First-principles data

crystal	space group	system	observed	theory	remark	surface energy γ [J/m2]
Al2Ga2SbAs3 (11-20) surface	R3m	4.1 Å thick	-	r2SCAN	doubtful: it includes the strain energy of another functional's geometry	0.6
Ru	Fm-3m	(111) surface, 8.8 Å film	-	r2SCAN	doubtful: it includes the strain energy of another functional's geometry	2.6
L12 Fe3Ni	Pm-3m	(111) surface, 10.0 Å film	-	EAM (force field)	-	1.6
alpha-Ti	P63/mmc	(0001) surface, 6.8 Å film	Ti (P63/mmc): mean surface energy 1.7 J/m²	optB88-vdW	doubtful: it includes the strain energy of another functional's geometry	2.1
chalcopyrite MgSiAs2 (110) surface	I-42d	12.6 Å thick	-	r2SCAN	doubtful: it includes the strain energy of another functional's geometry	0.7
GaLiO2 (100) surface	Pna21	8.1 Å thick	-	MACE-MPA-0+D3(BJ) (machine-learned potential)	-	1.5
SiC3	R3m	(11-20) surface, 7.1 Å film	-	PBEsol	-	2.3
Ni2B (100) surface	I4/mcm	7.4 Å thick	-	r2SCAN	-	2.9
D022 Al3Ta (100) surface	-	3.9 Å thick	-	PBE	-	2.0
MoPt2	Immm	(001) surface, 8.4 Å film	-	MEAM (force field)	-	2.6
Ti4VCN4	Immm	(001) surface, 7.4 Å film	-	PBE	doubtful: it includes the strain energy of another functional's geometry	2.8
Cu2SrN2 (110) surface	P2/m	7.5 Å thick	-	PBE	-	0.2